DFT results

compound; symmetry; case; method; result; measured
Mo3S5Te; -; 2D slab, under an in-plane biaxial strain of +1%; GFN1-xTB (tight binding); mean electron effective mass 0.58 m_e; -
Ta3TiVC5; #107; -; DFT (PBE); formation energy -0.7 eV/atom; -
γ-Si3N4; Fd-3m; -1% biaxial strain in the (001) plane; HSE06@PBE; calculated band gap 4.6 eV; unstrained Si3N4 (c (cubic), Fd-3m): band gap 4.8 eV
CsKY2Cd2N4; #121; -1.6% (001) biaxial strain; WC; calculated smallest direct gap 1.242 eV; -
Cd2ZnSe3; #44; -; PET-OMAD-S+D3(BJ) (machine-learned potential); bulk modulus 59 GPa; -
BaSrTi2O6; #99; uniaxial strain ε = -1.6% along [110]; DFT (PBEsol); mean electron effective mass 0.57 m_e; -
Mg3CdZn4O8; #6; -; PBE0@PBE; calculated band gap 3.6 eV; -
Sc2YN3; #12; -; PET-OMAD-S (machine-learned potential); volume 12 Å³/atom; -